[PBE0-D3(BJ)/SMD//B3LYP-D4 with no outer waters] reaction [MoOF2(OH)(H2O)2] + HF ⇌ [MoOF3(H2O)2] + H2O in aqueous solution (remark: not checked against measurements, and ωB97M-V/SMD's mean absolute error on binding constants is 8.1 log units; a structure keeps a stray imaginary mode): log10 of the equilibrium constant at 25 °C = 6.5
[HSE06 on r2SCAN+rVV10 geometries] antipolar orthorhombic (Pbca) Hf0.5Zr0.5O2 with Lu on 6.25% of the cation sites and Ta on 6.25% of the cation sites, stress-free, one quasi-random Hf14Zr14Lu2Ta2O64 cell (remark: not checked against measurements): highest filled level relative to the polar Pca21 phase's (aligned at the anions) = -0.12 eV, lowest empty level relative to the polar Pca21 phase's (aligned at the anions) = -0.12 eV
[LDA] wurtzite Al0.75Sc0.25N with La on 16.7% of the cation sites, (0001) film at +2% biaxial strain, one quasi-random Al28Sc12La8N48 cell (remark: not checked against measurements): longitudinal sound speed along c at open circuit = 7.19 km/s
[ωB97M-V//ωB97X-D3(BJ)] electron-induced heterolytic cleavage BClBr → BCl⁺ + Br⁻ in the gas phase (remark: not checked against measurements): thermochemical threshold energy at 0 K = 9.22 eV
[r²SCAN] amorphous InGaZnO4 (a-InGaZnO4), O atom (bonded to 2 Ga and 2 Zn at 1.93 to 2.13 Å), pristine, quenched model 4 (remark: such values missed their lab check; a learned potential made the glass): quadrupole coupling C_Q of ¹⁷O = 2.80 MHz, field-gradient asymmetry η = 0.44
[rev-vdW-DF2] SiOC(CH3)(CHC(CH3)(O)) adsorbed on Ru/Si-terminated CsCl-type RuSi(110) (remark: this method missed its lab check): formation energy (against CH4(g), H2O(g), SiH4(g) and H2(g)) = 4.02 eV
[transition-state theory on HSE06-D3(BJ)//r2SCAN+rVV10] amorphous SiO2 surface with an OH density of 4.1 nm⁻², tetrakis(dimethylamido)hafnium adsorbed on a full inhibitor layer of dichlorodimethylsilane (bound by SiMe2Cl2 + H* → SiC2H6Cl* + HCl; 2.8 per nm²), 1.45 nm² surface unit cell (remark: not checked against measurements; one patch of a glass that a learned potential made; the slab has a lower form; with estimated vibrations): log10 of the rate constant of molecular desorption in s⁻¹ (150 °C) = 11.5, log10 of the rate constant of molecular desorption in s⁻¹ (250 °C) = 13.0
[r²SCAN] rocksalt-structured ZnO with substitutional Cd at a cation fraction of 33.3%, zero pressure, one Zn32Cd16O48 SQS (remark: not checked against measurements): lattice constant a = 4.435 Å
[r2SCAN+rVV10//rev-vdW-DF2] reaction Ru(Me-amd)2(CO)2(g) + 4 Zn(C2H5)2(g) → Ru(s) + 4 Zn(g) + 10 C2H4(g) + 4 HCN(g) + 2 CO(g) + 7 H2(g), Me-amd: N,N'-dimethylacetamidinate (remark: this method missed its lab check, putting depositions too far uphill): electronic reaction energy = 21.54 eV, reaction free energy with each gas at 1 bar (200 °C) = 5.18 eV, reaction free energy with each gas at 1 bar (300 °C) = 2.27 eV, reaction free energy with each gas at 1 bar (400 °C) = -0.64 eV
[r²SCAN] amorphous ternary oxide containing indium and zinc in a mole ratio of 1 to 1, O atom (neighbours Zn at 1.91 Å (which has 4 O), Zn at 1.97 Å (4 O), Zn at 2.07 Å (4 O), In at 2.20 Å (5 O); 2.55 Å from the defect) at interstitial H (charge -1; as H on metal; nearest metals Zn at 1.7 Å, In at 1.8 Å, Zn at 2.5 Å, In at 2.8 Å and Zn at 3.3 Å) (remark: not checked against measurements; a learned potential made the glass; usually not the lowest form at this charge; without the cell's charged background, about 0.2 eV higher per unit of positive charge; with the core hole its sign may differ): initial-state O 1s binding-energy shift (relative to its element's mean in the defect-free film) = -0.17 eV, initial-state O 1s binding-energy shift (relative to the same atom without the defect) = -0.59 eV
[r2SCAN+rVV10 on rescaled rev-vdW-DF2 geometries] Al in place of one Pt atom 4.6 Å below the Pt(111) surface (remark: the same calculation in rev-vdW-DF2 missed its lab check on pure metals): substitution energy (Al taken from solid Al, Pt returned to solid Pt) = -3.06 eV
[HSE06] α-Al2O3 (R-3c), C on Al's site next to N on O's site, charge +1, spin 1/2, about C1 symmetry, nucleus: C with 2 O at 1.31 Å and 1 N at 1.33 Å, part of the defect, 1.33 Å from the atom with the most spin (remark: this charge is never the stable one): principal ¹³C hyperfine value (smallest in size) = -21.8 MHz, principal ¹³C hyperfine value (middle in size) = -26.9 MHz, principal ¹³C hyperfine value (largest in size) = -29.6 MHz, core-polarization part of the isotropic ¹³C hyperfine coupling = 0.59 MHz
[HSE06] Cu2O (Pn-3m), interstitial H, in its lowest form at each charge (remark: not checked against measurements): lowest principal value of the elastic dipole (positive if it expands the crystal) (charge +1, Fermi level at the valence band top) = 6.0 eV, middle principal value of the elastic dipole (positive if it expands the crystal) (charge +1, Fermi level at the valence band top) = 7.4 eV, highest principal value of the elastic dipole (positive if it expands the crystal) (charge +1, Fermi level at the valence band top) = 7.7 eV
[RPBE//r2SCAN+rVV10] GaF3(01-12) with an extra GaF3 formula unit, reaction Ga* + 3 F* + 3 Hacac(g) → Ga(acac)3(g) + 3 HF(g) at the added Ga atom (originally bonded to 6 F), surface unit cell of 2.01 nm² (remark: r2SCAN+rVV10 missed its lab check on which materials etch): overall reaction energy per atom removed = 0.78 eV
[RPBE-D3//r2SCAN+rVV10] NH3 on a GaN(0001) slab with OH on three out of four top Ga atoms and H2O on the others, coverage 0.95 per nm², reacted: NH4 (with H from the surface, unbound) (remark: not checked against measurements; the slab has an unscreened polarization field; the surface is metastable, as it has a lower form; other products may be lower): reactive adsorption energy from the gas (negative if exothermic) = -0.85 eV
[ωB97M-V//ωB97X-D3(BJ)] the gas-phase addition MoO2Br2 + SiH4 → MoH(O)(SiH3O)Br2: Eckart tunneling factor at the highest transition state (100 °C) = 1.1, Eckart tunneling factor at the highest transition state (200 °C) = 1.1, Eckart tunneling factor at the highest transition state (300 °C) = 1, Eckart tunneling factor at the highest transition state (400 °C) = 1